According to optB88-vdW//rev-vdW-DF2, CO<sub>2</sub> on the silicon-terminated PtSi(011) surface, Miller index referred to axes b < a < c (remark: the same calculation in rev-vdW-DF2 missed its lab check on binding energies) has a G<sub>ads</sub> (harmonic), 10 Pa, 200 °C of 0.62 eV, a G<sub>ads</sub> (harmonic), 10 Pa, 300 °C of 0.86 eV and a G<sub>ads</sub> (harmonic), 10 Pa, 400 °C of 1.09 eV. According to rev-vdW-DF2, CH<sub>3</sub>CHCH<sub>2</sub> adsorbed on Al-terminated γ-TiAl(110) (remark: this method missed its lab check on binding energies) has a G<sub>ads</sub> (harmonic), 10 Pa, 200 °C of 0.74 eV, a G<sub>ads</sub> (harmonic), 10 Pa, 300 °C of 0.97 eV and a G<sub>ads</sub> (harmonic), 10 Pa, 400 °C of 1.19 eV. According to rev-vdW-DF2, adsorbed CH<sub>2</sub>CHCHCH<sub>2</sub> on Ru(10-15) (remark: this method missed its lab check on binding energies) has a G<sub>ads</sub> (harmonic), 10 Pa, 200 °C of -1.84 eV, a G<sub>ads</sub> (harmonic), 10 Pa, 300 °C of -1.56 eV and a G<sub>ads</sub> (harmonic), 10 Pa, 400 °C of -1.29 eV. According to optB88-vdW//rev-vdW-DF2, CH<sub>3</sub>CH<sub>2</sub>CH<sub>3</sub> on Hf/N-terminated HfN(100) (remark: the same calculation in rev-vdW-DF2 missed its lab check on binding energies; the program warned about an electronic state) has a G<sub>ads</sub> (harmonic), 10 Pa, 200 °C of 0.64 eV, a G<sub>ads</sub> (harmonic), 10 Pa, 300 °C of 0.86 eV and a G<sub>ads</sub> (harmonic), 10 Pa, 400 °C of 1.08 eV. According to optB88-vdW//rev-vdW-DF2, SiI<sub>3</sub>OH on Si-terminated hexagonal MoSi<sub>2</sub>(10-11) (remark: the same calculation in rev-vdW-DF2 missed its lab check on binding energies) has a G<sub>ads</sub> (harmonic), 10 Pa, 200 °C of 0.50 eV, a G<sub>ads</sub> (harmonic), 10 Pa, 300 °C of 0.78 eV and a G<sub>ads</sub> (harmonic), 10 Pa, 400 °C of 1.07 eV. At the optB88-vdW//rev-vdW-DF2 level, CH3I adsorbed on Al/Co-terminated CoAl(110) (remark: the same calculation in rev-vdW-DF2 missed its lab check on binding energies) shows a G<sub>ads</sub> (harmonic), 10 Pa, 200 °C of 0.19 eV, a G<sub>ads</sub> (harmonic), 10 Pa, 300 °C of 0.41 eV and a G<sub>ads</sub> (harmonic), 10 Pa, 400 °C of 0.64 eV. At the r²SCAN+rVV10//rev-vdW-DF2 level, SiClF<sub>3</sub> on Ni/Si-terminated NiSi(111) (remark: the same calculation in rev-vdW-DF2 missed its lab check on binding energies) shows a G<sub>ads</sub> (harmonic), 10 Pa, 200 °C of 0.84 eV, a G<sub>ads</sub> (harmonic), 10 Pa, 300 °C of 1.07 eV and a G<sub>ads</sub> (harmonic), 10 Pa, 400 °C of 1.29 eV. At the optB88-vdW//rev-vdW-DF2 level, adsorbed POF<sub>3</sub> on Mo(110) (remark: the same calculation in rev-vdW-DF2 missed its lab check on binding energies) shows a G<sub>ads</sub> (harmonic), 10 Pa, 200 °C of -0.58 eV, a G<sub>ads</sub> (harmonic), 10 Pa, 300 °C of -0.33 eV and a G<sub>ads</sub> (harmonic), 10 Pa, 400 °C of -0.08 eV.